When WSiC₂ (space group P3m1) (-1.5% uniaxial strain parallel to [112̄0]) is calculated with PBEsol, the a-axis lattice constant is 3.091 Å, the c-axis lattice parameter is 16.70 Å, the crystallographic density Dx is 8.589 g/cm^3, the mean distance to the closest neighbouring atom is 1.928 Å, the minimum first-shell distance around W is 2.012 Å and the maximum distance from W to its first-shell neighbors is 2.126 Å.

When W₃HfO₈ (space group P2/m) is calculated with PBE, the formation energy is -2.12 eV atom⁻¹.